compound & symmetry & case & method & result \\
\hline
ZrTaSi & I4/mmm & - & hybrid DFT (HSE06) & theoretical band gap 0.00 eV \\
BaSr & I41/amd & (110) surface, 10.1 Å film & N12-SX & density of states within about 0.2 eV of the Fermi level 0.944 states/eV per atom \\